monoclinic BiAsO3 (#14) / r2SCAN+D4 / magnetic moment 0.00 μB per atom
Si40C39 (I-4) / r2SCAN / magnetic moment 0.00 μB per atom
ThGeO (Cmcm) / r2SCAN / magnetic moment 0.00 μB per atom
orthorhombic Na2CaTeBr2 (#72) / r2SCAN / magnetic moment 0.00 μB per atom
RuPtGa2 (Fm-3m) / r2SCAN / magnetic moment 0.00 μB per atom
Ca2ZrTe4 (Pbam) / r2SCAN+rVV10 / magnetic moment 0.00 μB per atom
monoclinic Cr2ZrTe4 (#11) / r2SCAN+rVV10 / magnetic moment 0.00 μB per atom
monoclinic NaYMnWO6 (#7) / HSE06 / magnetic moment 0.00 μB per atom
Hg2ZnTeSe2 (I-4m2) / r2SCAN+rVV10 / magnetic moment 0.00 μB per atom
tetragonal Sr4NiPd3B4N4 (#111) / r2SCAN / magnetic moment 0.00 μB per atom
hexagonal Y5Pt3 (#193) / r2SCAN / magnetic moment 0.00 μB per atom
cubic InCl (indium monochloride) (#216) / r2SCAN+rVV10 / magnetic moment 0.00 μB per atom
hexagonal Sc4SiON2 (#194) / r2SCAN / magnetic moment 0.00 μB per atom
orthorhombic CdZnS2 (#65) / r2SCAN+rVV10 / magnetic moment 0.00 μB per atom
TmPt4 (Imma) / r2SCAN (remark: 4f moments left out) / magnetic moment 0.00 μB per atom
orthorhombic MgInGaF6 (#62) / r2SCAN / magnetic moment 0.00 μB per atom
triclinic Bi15SbO8F32 (#1) / r2SCAN+rVV10 / magnetic moment 0.00 μB per atom
cubic LiSr4B3N6 (#229) / PBEsol / magnetic moment 0.00 μB per atom
trigonal Sc3Hf2TiC4 (#164) / r2SCAN (remark: the magnetic order is undecided) / magnetic moment 0.03 μB per atom
cubic YTi31C32 (#221) / r2SCAN / magnetic moment 0.00 μB per atom
rhombohedral Li3Rh3Pd2In2 (#166) / r2SCAN / magnetic moment 0.00 μB per atom
KSiB3 (R-3m) / r2SCAN+rVV10 / magnetic moment 0.00 μB per atom
monoclinic Pb2MgNb2O10 (#4) / r2SCAN / magnetic moment 0.00 μB per atom
antiperovskite Sr3SbN (Pm-3m) / r2SCAN+rVV10 / magnetic moment 0.00 μB per atom
monoclinic AgGaSi3H2Br2Cl (#12) / r2SCAN / magnetic moment 0.00 μB per atom
tetragonal LuBiO4 (#141) / HSE06+D3 / magnetic moment 0.00 μB per atom
orthorhombic ZrSb3 (#26) / r2SCAN+D4 / magnetic moment 0.00 μB per atom
Ba2InAs2F (P42/mcm) / r2SCAN+rVV10 / magnetic moment 0.00 μB per atom
rhombohedral La6UO12 (#148) / r2SCAN / magnetic moment 0.00 μB per atom
monoclinic CrV3MoO12 (#5) / r2SCAN+U (remark: the magnetic order is undecided) / magnetic moment 0.18 μB per atom
monoclinic Ba2B4Se13 (#14) / HSE06 / magnetic moment 0.00 μB per atom
Sc2Zr3C2O4 (P-3m1) / r2SCAN / magnetic moment 0.00 μB per atom